Computed values

α-LiAlO2 (space group R-3m), (10-10) surface, 8.2 Å film by GGA-PBE => avg. NN distance r_NN 1.874 Å, distance between the top and bottom atomic planes of the slab 7.477 Å, shortest interatomic contact 1.788 Å
LaAu3(0001) (space group P63/mmc), thickness t = 9.4 Å by GGA-PBEsol => electron work function 3.97 eV
InGaAlAs3 (space group Imm2) by GGA-PBEsol => compression modulus 66 GPa
LuAuSn, thin (110)-oriented layer, thickness ≈ 7 Å, Hg substituted for the outermost Au by GGA-PBE => electron work function 4.24 eV
Co2SbAsS2 (space group P21) by PET-OMat-S+D3(BJ) (machine-learned potential) => compression modulus 139 GPa
MnFeCo6Pt2Ni6 (space group I-42m) by GGA-PBE => magnetic moment per atom 1.21 μB/atom
cubic CsCaCl3 by HSE06@PBE => theoretical largest eigenvalue gap in the neighborhood of the Fermi level 7.095 eV, theoretical energy gap between occupied and unoccupied states 7.095 eV
LaYAl2O6 (space group R32), neutral Al on the La site, 40-atom supercell by HSE06@PBE => theoretical largest eigenvalue gap in the neighborhood of the Fermi level 6.202 eV, theoretical energy gap between occupied and unoccupied states 6.202 eV
rhombohedral GeTe(11-20), thickness t = 4.2 Å by GGA-PBEsol => theoretical direct gap E_g,dir 0.588 eV
GeSe2(110) (space group I-42d), thickness t = 8.5 Å by HSE06 => CBM depth below vacuum 4.38 eV
TiPdGe (space group P31m), neutral vacancy on the Ti sublattice, 27-atom supercell by GGA-PBE => density of states within about 0.4 eV of the Fermi energy 0.668 states/eV per atom
thenardite (Na2SO4), (010) surface, thickness t = 4.9 Å by LDA => ionization energy 6.49 eV
rock-salt TiN by GGA-PBEsol => density of states within about 0.4 eV of the Fermi energy 0.419 states/eV per atom
AgAl(11-20) (space group R-3m), thickness t = 10.2 Å by WC => theoretical band gap 0.00 eV
W2Co2BP(010) (space group Pmn21), thickness t = 5.8 Å by PW91 => electron work function 4.98 eV
In3Ga2P3As2(11-20) (space group R3m), thickness t = 4.1 Å by r²SCAN => CBM depth below vacuum 3.59 eV
GeSi13 (space group Cm), neutral Ge on the Si site (site 1 of 13), 42-atom supercell by GGA-PBEsol => avg. 1NN radial relaxation around the defect (+ outward, − inward) 0.038 Å, largest displacement of a host atom 0.038 Å
TiSSe (space group P-3m1), 2D sheet, 3 layers thick by LDA (remark: doubtful: it includes the strain energy of another functional's geometry) => cleaving energy 0.29 J/m²
LaY4N5 (space group R-3m), Se substituting for N (site 2 of 3), 1 in 15 by GGA-PBE => energy of substitution 0.42 eV
ZrSi5N8 (space group I-4) by GGA-PBE => unit-cell parameter a 6.715 Å, c 6.657 Å
Cd2SSe(11-20) (space group P3m1), thickness t = 10.5 Å by GGA-PBEsol => surface energy per unit area 0.33 J/m²
GaAl5N6 (space group Cm), C dopant on a N site (site 6 of 6), x_C = 8.33% by HSE06 => theoretical largest eigenvalue gap in the neighborhood of the Fermi level 3.166 eV, theoretical energy gap between occupied and unoccupied states 0.000 eV, net magnetic moment of the simulation cell (spin only) 1 Bohr magnetons, maximum atom-resolved spin moment 0.335 Bohr magnetons
TiMoSi (space group Ima2), Ge dopant on a Si site, site fraction 1/8 by LDA => density of states within about 0.4 eV of the Fermi energy 0.771 states/eV per atom
NiTi, (010) film, about 10 Å thick, with Pd for the outermost Ni by rev-vdW-DF2 => density of states within about 0.2 eV of the Fermi energy 1.319 states/eV per atom